Simulation summary

1. Mg2Ta2O7 (space group C2/m), in the unit cell of Mg2V2O7: B3LYP theoretical Eg 5.2 eV
2. Ag2ZnSiS4 (space group Pc), +3% uniaxial strain along [010]: r²SCAN harmonic average of the effective mass of holes over crystal directions 0.915 mₑ, E_strained − E_unstrained 3.179 meV/atom, applied uniaxial stress (σ > 0 for tension) 1.712 GPa
3. stumpflite (PtSb): PBEsol theoretical Eg 0.0 eV; vs experiment: band gap 0 eV (B8_1, a metal, no gap)
4. MgVBr6 (space group R-3): GAM near-Fermi-level density of states (DOS, window half-width ≈ 0.2 eV) 0.634 states/eV per atom, spin polarisation in the vicinity of the Fermi level 99.79 %, maximum atom-resolved spin moment 1.581 μB